DFT results

At the DFT-r2SCAN level, C₂IrTi₄ [Cmcm, no. 63] shows a unscreened plasma energy of free electrons of 2.47 eV, a least unscreened plasma energy over polarisations of 1.79 eV, a lowest plasmon of 11.81 eV, a sunlight absorbed by an opaque piece of 44 %, a daylight through a 10 nm film of 24 % and a width of hyperbolic range of 0.00 eV.
According to DFT-r2SCAN, Ca3AuAl3 [C2/m] has an absorption of a small sphere in water (400 to 700 nm) of 27 μm²/μm³ and an absorption of a small sphere in water (700 to 1350 nm) of 5.9 μm²/μm³.
According to DFT-r2SCAN, Rh₂SbTi [I4/mmm, no. 139] has a resistivity times mean free path along worst axis of 22.9 ×10⁻¹⁶ Ω m².
According to DFT-r2SCAN, K3PdIn3O8 [R-3m] has a mean electron mass of 1.10 m_e.
At the r2SCAN+U shifted to the HSE06 gap level, K₂NiO₆Te [R3, no. 146] shows an onset of direct absorption at 1 per μm of 3.15 eV, a calculated onset above band gap of 0.05 eV, an onset of direct absorption at 10 per μm of 3.31 eV, a direct absorption at 589 nm of 0.00 per μm and an efficiency of an ideal solar cell 0.5 μm thick by direct absorption of 3.0 %.
According to DFT-r2SCAN, O₂Rb₂SSn [Cmcm, no. 63] has a mean Bader basin volume (Rb) of 26.4 Å³, a mean Bader basin volume (Sn) of 13.0 Å³, a mean Bader basin volume (O) of 17.0 Å³ and a mean Bader basin volume (S) of 35.6 Å³.
At the DFT-r2SCAN level, BiInNi₂Zr₂ [I-42d, no. 122] shows a r2SCAN gap without the coupling of 0.54 eV.
According to r2SCAN+rVV10, Ba₅CaTe₆ [C2/m, no. 12] has a bulk modulus of 33 GPa.